Q: What does PBEsol give for a Ni6Cu3Sn2Sb(10-10) slab (P-3m1, #164) (thickness t = 3.6 Å)?
A: The E_surf is 1.7 J/m^2.

Task: estimate the HSE06 result for a PdSnSe2(11-20) slab (R-3m, #166) (thickness t = 7.9 Å) (remark: doubtful: it includes the strain energy of another functional's geometry).
Answer: E_surf 0.3 J/m^2